DFT results

HSE06 hybrid DFT gives the O vacancy in monoclinic Ga2O3 (3-fold O site (2 Ga_oct neighbors), q = 0) (remark: its small supercell probably lowers the symmetry; a lower structure may have been missed; this charge state may not be the stable one) a d(vacancy–Ga) for the closest Ga of 1.50 angstrom, a Ga-to-vacancy distance d(Ga–vac) for the 2nd closest Ga atom of 1.91 angstrom and a distance of the 3rd closest gallium atom from the vacancy center of 2.01 angstrom.